First-principles data

With r²SCAN+SOC, we obtain for a neutral Hf interstitial in CaHf3N4 in P63/mmc (48-atom cell) a N(E) within ~0.4 eV of EF of 0.240 states/eV per atom.
With MS1, we obtain for a neutral vanadium-on-Mn antisite defect (8-fold site) in tetragonal Mn₄Ti₃V in P4/mmm (32-site supercell) (remark: doubtful) a N(E) within ~0.4 eV of EF of 0.820 states/eV per atom, a spin polarization around the Fermi energy of -51.34 %, a M_tot per cell of 8.93 μB and a maximum local spin moment of 1.959 μB.
With r²SCAN+SOC, we obtain for a Va_Mg⁰ center in hexagonal Mg₃Rh₂RuSn₃ in P6̄2m (27-site supercell) a N(E) within ~0.4 eV of EF of 0.490 states/eV per atom.
Calculations on the (101̄0) face of rhombohedral IrPtTe₆ in R3̄ (9.4 Å thick film) with PBEsol yield a work function of 4.75 eV.
With rMS-RPBEl, we obtain for a Va_S⁰ center (site 3 of 3) in monoclinic GaNi₂S₃ in Cc (36-atom supercell, referenced to the pure elements) (remark: doubtful: it includes the strain energy of another functional's geometry) a defect formation enthalpy ΔHf of 1.76 eV.
With r²SCAN-L, we obtain for Ir substituting for Co (next to 4 Co and 8 Fe) in MnFe5Co2Ni2 in P4mm (25% Ir) a N(E) within ~0.4 eV of EF of 1.077 states/eV per atom, a spin polarization around the Fermi energy of -12.58 %, a M_tot per cell of 28.49 μB and a maximum local spin moment of 2.576 μB.
With HSE06, we obtain for a Ni_Cu center in orthorhombic Cu₂ZnSiSe₄ (copper zinc silicon selenide) in Pmn2₁ (site fraction 1/8) a computed largest energy gap near the Fermi level of 1.607 eV, a computed energy of the lowest unoccupied state relative to the highest occupied state of 1.607 eV, a M_tot per cell of 1 μB and a maximum local spin moment of 0.954 μB. In experiments on undoped Cu2ZnSiSe4 (wurtz-stannite, Pmn21), the band gap is 2.2 eV (300 K, indirect).
Calculations on a Ba_K center in monoclinic As₂K in C2/m (site fraction 1/12) with optB88-vdW (remark: doubtful: it includes the strain energy of another functional's geometry) yield a ΔE_sub of -0.43 eV.
Calculations on monoclinic In₄Pd₃ in C2/m with PBEsol yield an atomic volume of 20.6 Å^3/atom.
With BLYP, we obtain for a Pb_Ga center in hexagonal Ga₂Hf₆Ru in P6̄2m (site fraction 1/6) (remark: doubtful: it includes the strain energy of another functional's geometry) a ΔE_sub of 0.94 eV.
With PBEsol, we obtain for a neutral Pd vacancy in CaCoPdGe2 in I-4m2 (25-atom cell) a N(E) within ~0.4 eV of EF of 0.609 states/eV per atom, a M_tot per cell of 0.000 μB and a maximum local spin moment of 0.000 μB.
Calculations on a thin (100)-oriented layer of Rh₃Sn₄ (about 12 Å thick, with nickel in place of the outermost rhodium) with WC yield a work function of 3.85 eV.
Calculations on a C_N center in orthorhombic BN₂Ti₄ in Cmcm (site fraction 1/12) with r²SCAN yield a N(E) within ~0.4 eV of EF of 0.448 states/eV per atom.
With HSE03, we obtain for tetragonal FeNiPt₂ in P4/mmm (remark: doubtful: the run may have ended in a false, metastable or unconverged electronic or spin state) a N(E) within ~0.4 eV of EF of 0.369 states/eV per atom and a spin polarization around the Fermi energy of -52.10 %.
Calculations on Ti substituting for Zr in ScZrGa4 in F-43m (1 in 4) with r²SCAN yield a unit cell dimension a of 7.399 Å, a doped-site bond distance d_avg, averaged over the 16 nearest neighbours of 3.085 Å and a relative change in volume per atom of -1.146 %.
Calculations on a Li_Al center (site 1 of 3) in orthorhombic Al₆Mn in Cmcm (site fraction 1/24) with r²SCAN+rVV10 yield a N(E) within ~0.4 eV of EF of 0.384 states/eV per atom.
Calculations on monoclinic HgPb₃Se₆Sn₂ in C2/m with PET-MAD-S 1.6 (machine-learned potential) (remark: doubtful: the cell and its end members may not have kept one structure) yield a mixing energy relative to Sn₅HgSe₆ and Pb₅HgSe₆ in the C2/m structure of 3.144 meV/atom.
With TASK, we obtain for TiMoCoAl in F-43m a N(E) within ~0.4 eV of EF of 0.387 states/eV per atom, a spin polarization around the Fermi energy of 53.32 % and a maximum local spin moment of 1.772 μB.
With PBEsol+DMFT, we obtain for tetragonal Ba₂CuO₈Pd₅ in P4̄m2 a largest screened d-shell local moment in the paramagnetic phase of 0.139 μB, a largest instantaneous d-shell magnetic moment of 0.979 μB and a quasiparticle mass renormalisation of 1.267.
With PBEsol, we obtain for the (001) face of orthorhombic Co₆Ti₅Zn in Immm (6.2 Å thick film) a computed energy gap of 0.00 eV.
With SOGGA, we obtain for HfZr5Ga2O2 in Amm2 a N(E) within ~0.4 eV of EF of 0.553 states/eV per atom and a mixing energy relative to Zr₃GaO and Hf₃GaO in the Cmcm structure of -1.113 meV/atom.
With r²SCAN, we obtain for a Mg_Sn center in rutile stannic oxide in P4₂/mnm (site fraction 1/8) a ΔE_sub of 2.33 eV.
With rVV10, we obtain for HfZrTi2S8 in P-1 a ΔEf of -1.55 eV atom⁻¹.
With PBEsol, we obtain for a Va_O⁰ center in tetragonal Na₂NbO₄Tl in I4̄2m (32-site supercell) an onset energy of strong light absorption (abs. coeff. 10/μm) of 1.565 eV, a R(589 nm) of 12.65 %, a 589 nm refractive index of 1.972, an Im(ñ) at 589 nm of 0.444, a 193 nm refractive index of 2.018 and an Im(ñ) at 193 nm of 1.254.
Calculations on a Na_Ba center (20-fold site) in orthorhombic dibarium silicate (site fraction 1/8) with LDA yield a M_tot per cell of 0.995 μB and a maximum local spin moment of 0.256 μB.
With PBEsol, we obtain for a Va_S⁰ center (site 2 of 4) in triclinic BiS₂Sc in P1 (32-site supercell) a computed energy of the lowest unoccupied state relative to the highest occupied state of 0.000 eV.
Calculations on tetragonal FeMn₂Ni in I4̄m2 with r²SCAN yield a magnetization M of 2.69 Bohr magnetons per atom.
With r²SCAN+SOC, we obtain for a Te_Sb center (site 1 of 7) in monoclinic Ga₅In₂Sb₇ in Cm (doped with 7.14% tellurium) a computed energy of the lowest unoccupied state relative to the highest occupied state of 0.000 eV.
With PBEsol, we obtain for a Va_N⁰ center (next to 2 Al and 2 In) in orthorhombic AlIn₃N₄ in Amm2 (32-atom supercell, referenced to the pure elements) a defect formation enthalpy ΔHf of 2.44 eV.
Calculations on a sheet of SiTe in R-3m (2 layers) with r²SCAN+rVV10 yield a computed energy gap of 0.00 eV. When bulk SiTe (amorphous) is measured, the optical gap is 1.24 eV (mobility edge to mobility edge transition, pump-probe reflectivity).
Calculations on a Li_V center in AlB2-type vanadium diboride in P6/mmm (site fraction 1/8) with BEEF-vdW yield a N(E) within ~0.4 eV of EF of 0.326 states/eV per atom.
Calculations on a Va_Rb⁰ center (10-fold site) in monoclinic HO₂RbS in C2/m (40-atom supercell, referenced to the pure elements) with BEEF-vdW (remark: doubtful: it includes the strain energy of another functional's geometry) yield a defect formation enthalpy ΔHf of 4.43 eV.